First-principles data

Compound; Symmetry; System; Functional; Remark; Change in ideal tensile strength relative to the pure host [%]
Cu; Fm-3m; ordered alloy with platinum at a site fraction x = 1/16 on the copper sublattice, charge-neutral Cu15Pt supercell (Im-3m) under uniaxial tensile stress along [110]; r2SCAN; "not checked against measurements; earlier instabilities weren't tested; too small to tell from the k-mesh's error"; 1.4